DFT results

formula	symmetry	case	method	remark	result
VCa3N3	#63	vacancy on the vanadium sublattice (v_V)	r2SCAN with HSE06 band edges	-	number of unpaired electrons per defect of charge +1 2
Ruddlesden–Popper Ti2Sr3O7	#139	aluminum substitutional on titanium (AlTi), in the growth that favours it most	r2SCAN with HSE06 band edges	-	E_f(q = +1, EF = E_VBM) 0.34 eV; E_f(q = 0, EF = E_VBM) 0.98 eV
DyPbTlBr6	#163	-	DFT-HSE06	4f levels left out	calculated SOC-corrected band gap 3.59 eV; calculated direct gap Eg,dir with spin-orbit coupling included 3.59 eV
BaB5O7F3	#36	-	DFT-r2SCAN	-	r.m.s. amplitude of vibration of barium parallel to the a axis at 298 K 0.074 Å; u_rms(Ba) along b at 298 K 0.124 Å; √⟨u_c²⟩ of Ba at 298 K 0.092 Å; r.m.s. amplitude of vibration of boron parallel to the a axis at 298 K 0.076 Å; u_rms(B) along b at 298 K 0.133 Å; √⟨u_c²⟩ of B at 298 K 0.087 Å
TiPtZn	P63/mmc	-	DFT-r2SCAN	-	electric field gradient Vzz at Pt 23.3 ×10²¹ V/m²; η of the EFG at Pt 0.00
Co2CrGa	P4/mmm	-	r2SCAN + spin-orbit coupling	-	orbital magnetic moment of chromium with spins along c 0.001 μB; cobalt orbital moment m_orb for S ∥ a 0.028 μB; chromium orbital moment m_orb for S ∥ a -0.003 μB
SrZrO3	Pnma	Nb on Zr's site	r2SCAN with HSE06 band edges	further charges may be stable	zero-phonon transition energy for hole capture by the q = 0 defect 4.51 eV; reorganisation energy λ for hole capture by a centre of charge 0 0.97 eV; avg. phonon energy (h⁺ capture at q = 0) 84 meV; emission peak energy for radiative hole capture in charge state 0 3.55 eV; emission bandwidth at 300 K for hole capture by a center of charge 0 0.70 eV
K2EuGeSe5	P21/c	-	r2SCAN+U	-	TCW -0.94 K
IrSbAs	P21/c	O on As's site	DFT-HSE06	-	transition level ε(+/-) measured from the VBM 0.51 eV; transition level ε(+/-) measured down from the CBM 0.76 eV
Hf4MnRu3	Pmmm	-	r2SCAN + spin-orbit coupling	-	orbital magnetic moment of manganese with spins along c 0.010 μB
CsMnGa2(PO4)3·2H2O	C2/c	at 300 K	r2SCAN+U	-	heat-capacity-weighted anharmonic phonon linewidth as a percentage of frequency 2.8
amorphous Sc0.9Mg0.1O1.24N0.14 on GaP	-	-	r2SCAN with hybrid band edges	a learned potential made the glass; this method failed its lab check	hole barrier height 1.553 eV
monoclinic HfO2	P21/c	Ba on Hf's site next to C on O's site	DFT-HSE06	the host may rearrange around Ba_Hf–C_O(+6); Ba_Hf–C_O(+6) may not be converged; shallow levels aren't counted	upper limit of the stable charge-state range 6 e
Sc2YN3	#164	nitrogen interstitial (N_i)	r2SCAN with HSE06 band edges	further charges may be stable	transition level ε(3+/2+) measured from the VBM 0.18 eV; transition level ε(2+/+) measured down from the CBM 0.50 eV; donor ionization energy (+/0) 0.14 eV
TlLi5O4	#137	thallium-on-lithium antisite defect (TlLi), site 8f at 0.12 0.88 0.25, in the growth that favours it most	r2SCAN with HSE06 band edges	further charges may be stable	E_f(q = +1, EF = E_VBM) -0.69 eV
Pt2Rh4Zr2B	#139	-	DFT-r2SCAN	-	electric field gradient Vzz at Pt -8.45 ×10²¹ V/m²; η of the EFG at Pt 0.00; electric field gradient Vzz at B 0.15 ×10²¹ V/m²; magnitude of the B quadrupole coupling constant 0.148 MHz; highest ν_NQR(B) 0.074 MHz
Zn3Au2NiSc3	#189	-	DFT-r2SCAN	-	magnitude of the Au quadrupole coupling constant 177 MHz; highest ν_NQR(Au) 88.6 MHz
IrMnBaO6	#149	193Ir Mössbauer spectrum	DFT-r2SCAN	-	Ir quadrupole splitting 1.56 mm/s; electric field gradient Vzz at Ir 10.1 ×10²¹ V/m²; η of the EFG at Ir 0.00
AuAgPd2Ba6	#146	197Au Mössbauer spectrum	DFT-r2SCAN	-	Au quadrupole splitting -0.28 mm/s; electric field gradient Vzz at Au -2.65 ×10²¹ V/m²; η of the EFG at Au 0.00
HgAg2GeTe3Se	#8	-	r2SCAN+rVV10	-	√⟨u_c²⟩ of Se at 298 K 0.134 Å
Pd4Ti3Sb4	#121	-	DFT-r2SCAN	signs depend on the cell's orientation	electro-optic tensor element r63 -0.04 pm/V; electro-optic tensor element r41 0.02 pm/V
Ba2NdSbO6	R-3	Nd vacancy	r2SCAN with HSE06 band edges	-	unpaired electron count excluding 4f shells at charge 0 1; unpaired electron count excluding 4f shells at charge -1 0.00
Sn2OsNiNb2	#122	189Os Mössbauer spectrum	DFT-r2SCAN	-	electric quadrupole interaction parameter eQV_zz for osmium 2.26 mm/s; electric field gradient Vzz at Os 3.18 ×10²¹ V/m²; η of the EFG at Os 0.00
2H-MoS2	P63/mmc	Li on Mo's site, in the growth that favours it most	r2SCAN+rVV10 with HSE06 band edges	-	E_f(q = -2, EF = E_VBM) 5.08 eV; E_f(q = -3, EF = E_VBM) 6.51 eV